{"formula": "HfSeTe", "case": "2D sheet", "xc": "PBE", "vacuum work function [eV]": 4.74}
{"formula": "CdAlGaSe4", "sg": "C2", "xc": "PET-OMat-S+D3(BJ) (machine-learned potential)", "mean atomic volume [Å^3/atom]": 25.4}
{"formula": "AlN(101̄0) surface", "case": "13.5 Å film", "xc": "HSE06@PBE", "electron affinity χ [eV]": 2.63, "experiment": "AlN (wurtzite, P63mc): electron affinity 1.9 eV (298 K)"}
{"formula": "Ga₂InN₃", "sg": "P3m1", "case": "Mg substitutional on Ga (site 2 of 4), 25% Mg", "xc": "PBEsol", "calculated electronic gap between occupied and empty levels [eV]": 0.000}